First-principles data

monoclinic Cd₂MnO₆Sb [C2/m], In_Cd center, 1/8 substitution by DFT (r2SCAN) (remark: not the ground state) → unit-cell edge length a 9.573 angstrom, lattice parameter b 5.472 angstrom, lattice constant c 5.313 angstrom, average distance from the dopant site to its 5 nearest neighbors 2.186 angstrom, relative change in mean atomic volume 0.837 %
tetragonal Cu₄HfSc₅ [P4/mmm] by DFT (r2SCAN) → unit-cell edge length a 3.215 angstrom, lattice constant c 17.62 angstrom
orthorhombic AuFe₃O [Cmcm], S_O center, 1/6 substitution by DFT (r2SCAN) → unit-cell edge length a 2.816 angstrom, lattice parameter b 10.35 angstrom, lattice constant c 8.791 angstrom, average distance from the dopant site to its 6 nearest neighbors 2.251 angstrom, relative change in mean atomic volume 2.806 %
cubic GeMn₃ [Pm3̄n] by DFT (PBEsol) → unit-cell edge length a 4.469 angstrom, theoretical density 8.837 g/cm³, average nearest-neighbor distance 2.300 angstrom, average nearest-neighbor distance around Mn (CN = 14) 2.597 angstrom
orthorhombic AlLuPt [Pnma], Hf_Lu center, 1/8 substitution by DFT (r2SCAN) → unit-cell edge length a 6.717 angstrom, lattice parameter b 4.332 angstrom, lattice constant c 7.640 angstrom, average distance from the dopant site to its 11 nearest neighbors 3.023 angstrom, relative change in mean atomic volume -0.966 %
stannite Cu₂GeTe₄Zn, vanadium dopant on a zinc site, 1/5 substitution by DFT (r2SCAN) → unit-cell edge length a 6.039 angstrom, lattice constant c 12.01 angstrom, average distance from the dopant site to its 4 nearest neighbors 2.671 angstrom, relative change in mean atomic volume 0.457 %
tetragonal Al₄IrRh [P4/mmm], Ru_Rh center, 1/4 substitution by DFT (r2SCAN) → unit-cell edge length a 4.243 angstrom, lattice constant c 5.597 angstrom, average distance from the dopant site to its 10 nearest neighbors 2.587 angstrom, relative change in mean atomic volume 0.020 %
cubic AlMn₂Ta [Fm3̄m] by DFT (PBEsol) → unit-cell edge length a 5.927 angstrom, theoretical density 10.14 g/cm³, average nearest-neighbor distance 2.567 angstrom, average nearest-neighbor distance around Ta (CN = 8) 2.567 angstrom
cubic CoMn₇ [Fm3̄m], Cu_Co center, 1/4 substitution by DFT (PBEsol) → unit-cell edge length a 6.907 angstrom, average distance from the dopant site to its 12 nearest neighbors 2.479 angstrom, relative change in mean atomic volume 0.373 %
cubic La₂O₃ [Ia3̄], Mo_La center (site 1 of 2), 1/16 substitution by DFT (r2SCAN) → unit-cell edge length a 11.28 angstrom, average distance from the dopant site to its 6 nearest neighbors 2.213 angstrom, relative change in mean atomic volume -2.577 %
monoclinic PbS₄Sn₃ [Pm] by r²SCAN+rVV10 → unit-cell edge length a 6.233 angstrom, lattice parameter b 4.063 angstrom, lattice constant c 8.325 angstrom
tetragonal FeMgPd₆ [P4/mmm] by DFT (PBEsol) → unit-cell edge length a 3.863 angstrom, lattice constant c 7.722 angstrom, theoretical density 10.36 g/cm³, average nearest-neighbor distance 2.696 angstrom, average nearest-neighbor distance around Mg (CN = 12) 2.762 angstrom